Computed values

crystal; system; method; remark; vacuum level offset between the modified and unmodified surfaces (modified minus unmodified), referenced to the bulk-like region of the slab [eV]
a rearranged form of bare monoclinic ZrO2(001), after replacing 8.4 O per nm² by S; 1.07 nm² cell; HSE06//r2SCAN+rVV10; a rebuilt layer, which a real surface needn't reach; 0.94
InP(110) surface carrying 2.7 adsorbed iodine atoms per nm², with no adsorbates beforehand; 1.47 nm² surface cell; HSE06//r2SCAN+rVV10; "a rebuilt layer, which a real surface needn't reach; r2SCAN+rVV10 missed its lab check on level shifts"; 0.76
Ge(100) 2×1 with both atoms of every dimer bearing one H, and Br in place of 1.6 H per nm²; 1.28 nm² surface cell; rev-vdW-DF2//r2SCAN+rVV10; r2SCAN+rVV10 missed its lab check on level shifts; 0.52
(0001) surface of AlN with an F : top-Al ratio of 3 : 4, loaded with 2.0 HF/nm²; 1.00 nm² surface cell; HSE06//r2SCAN+rVV10; "a rebuilt layer, which a real surface needn't reach; the polar slab has an unscreened field"; 0.13